Crystal & System & Functional & Remark & Result \\
\hline
breakdown of CCC already adsorbed on molybdenum (321) into C2* and adsorbed C & - & r2SCAN+rVV10//rev-vdW-DF2 & the same calculation in rev-vdW-DF2 missed its lab check & activation energy from the adsorbed reactant 0.46 eV \\
the reaction Ru(CH2CHCHCH2)(PhEt)* → Ru(cyclo[C(CHCH3)CHCHCHCHCH])(CH2CHCHCH2)* + H* on Ru(10-11) & PhEt: ethylbenzene & RPBE//rev-vdW-DF2 & the barrier may be far too high, as the path may not begin at the reactant's lowest pose & activation energy from the adsorbed reactant 0.96 eV; TS energy vs. gas-phase reactant -1.00 eV \\